Calculated properties

According to r2SCAN+rVV10, melt-quenched amorphous Ge0.27As0.41Te0.32 (remark: a learned potential made the glass) has a dens. of 5.143 g/cm³, an E of 27.6 GPa, an average coordination number of 2.98, an average bond length of 2.560 angstrom and a formation energy per atom of 0.0865 eV/atom.

According to r²SCAN, melt-quenched amorphous Ti0.8Zr0.2O2 (remark: a learned potential made the glass) has a static relative permittivity of 30.6.

According to r²SCAN, melt-quenched amorphous SiBOxNy (Si:B = 80:20, O:N = 30:70) (remark: a learned potential made the glass) has a static relative permittivity of 7.15.

At the r²SCAN level, a-Fe0.77Nb0.05B0.18 (remark: a learned potential made the glass) shows a dens. of 7.482 g/cm³, an average coordination number of 12.2, an average bond length of 2.501 angstrom and a formation energy per atom of 0.0326 eV/atom.

At the r2SCAN with HSE06's shift level, melt-quenched amorphous Ge0.36Se0.37S0.27 (remark: a learned potential made the glass) shows an index of refraction at 1550 nm of 2.398.

According to HSE06, amorphous Ge31.5As24Se44.5 (remark: a learned potential made the glass) has a calculated band gap Eg excluding band-tail states of 1.89 eV.

At the r²SCAN level, melt-quenched amorphous AlBSiOxNy (Al:B:Si = 47:34:19, O:N = 95:5) (remark: a learned potential made the glass) shows a static relative permittivity of 6.37.

According to r2SCAN+rVV10, melt-quenched amorphous Te0.4As0.3Ge0.2Se0.1 (remark: a learned potential made the glass) has a dens. of 5.133 g/cm³, an E of 21.4 GPa, an average coordination number of 2.72, an average bond length of 2.572 angstrom and a formation energy per atom of 0.0436 eV/atom.

According to r²SCAN, melt-quenched amorphous ZrO2 (remark: a learned potential made the glass) has a static relative permittivity of 25.9.

According to r2SCAN+rVV10, amorphous Ge25As5S40Te30 (remark: a learned potential made the glass) has a dens. of 4.014 g/cm³, an E of 20.2 GPa, an average coordination number of 2.56, an average bond length of 2.404 angstrom and a formation energy per atom of -0.134 eV/atom.

According to r2SCAN with HSE06's shift, La–Te–O glass (5.8 at.% La, 28.5 at.% Te and 65.7 at.% O) (remark: a learned potential made the glass) has a calculated Tauc gap energy ET of 3.57 eV and an index of refraction at 633 nm of 2.116.

According to r²SCAN, melt-quenched amorphous SiBAlOxNy (Si:B:Al = 57:31:12, O:N = 43:57) (remark: a learned potential made the glass) has a static relative permittivity of 6.24.

According to r2SCAN+rVV10, amorphous As40Te45Se15 (remark: a learned potential made the glass) has a dens. of 5.178 g/cm³, an E of 18.5 GPa, an average coordination number of 2.45, an average bond length of 2.601 angstrom and a formation energy per atom of 0.0823 eV/atom.

At the r²SCAN level, melt-quenched amorphous SiBaAlBOxNy (Si:Ba:Al:B = 57:25:12:6, O:N = 43:57) (remark: a learned potential made the glass) shows a static relative permittivity of 10.1.

At the r2SCAN+rVV10 level, melt-quenched amorphous Ti0.74Nb0.2Ta0.06O2.13 (remark: a learned potential made the glass) shows a dens. of 4.428 g/cm³, an E of 118 GPa, a mean cationic coordination number ⟨CN⟩ of 5.67, an average bond length of 1.955 angstrom and a formation energy per atom of -3.18 eV/atom.

According to r2SCAN with HSE06's shift, amorphous Ge33Si17Se50 (remark: a learned potential made the glass) has an index of refraction at 1550 nm of 2.979.

At the r2SCAN with HSE06's shift level, melt-quenched amorphous La0.5Ti0.42Zr0.08O1.75 (remark: a learned potential made the glass) shows a calculated Tauc gap energy ET of 4.58 eV and an index of refraction at 633 nm of 2.151.

According to r2SCAN+rVV10, melt-quenched amorphous Zn0.56Ge0.3W0.14O1.58 (remark: a learned potential made the glass) has a dens. of 5.463 g/cm³, an E of 72.1 GPa, a mean cationic coordination number ⟨CN⟩ of 4.46, an average bond length of 1.901 angstrom and a formation energy per atom of -1.79 eV/atom.

According to r2SCAN+rVV10, melt-quenched amorphous SiBOxNy (Si:B = 51:49, O:N = 54:46) (remark: a learned potential made the glass) has a dens. of 2.264 g/cm³, an E of 95.0 GPa, a mean cationic coordination number ⟨CN⟩ of 3.48, an average bond length of 1.572 angstrom and a formation energy per atom of -1.84 eV/atom.

According to r2SCAN+rVV10, melt-quenched amorphous Ti0.5Pb0.35Bi0.15O1.575 (remark: a learned potential made the glass) has a dens. of 6.562 g/cm³, an E of 57.7 GPa, a mean cationic coordination number ⟨CN⟩ of 5.38, an average bond length of 2.184 angstrom and a formation energy per atom of -2.48 eV/atom.

According to r2SCAN+rVV10, melt-quenched amorphous Te0.4Se0.3Ge0.2Sb0.1 (remark: a learned potential made the glass) has a dens. of 5.091 g/cm³, an E of 18.3 GPa, an average coordination number of 2.56, an average bond length of 2.604 angstrom and a formation energy per atom of -0.0590 eV/atom.

At the r2SCAN+rVV10 level, melt-quenched amorphous S0.7Sb0.3 (remark: a learned potential made the glass) shows a dens. of 3.612 g/cm³, an E of 18.3 GPa, an average coordination number of 2.41 and a formation energy per atom of -0.114 eV/atom.

According to r²SCAN, melt-quenched amorphous Si0.485Al0.405Y0.11O1.742 (remark: a learned potential made the glass) has a formation energy per atom of -3.081 eV/atom.

According to r2SCAN with HSE06's shift, amorphous Si79Zr21 oxynitride with 71% N (remark: a learned potential made the glass) has a calculated Tauc gap energy ET of 3.69 eV and an index of refraction at 633 nm of 2.078.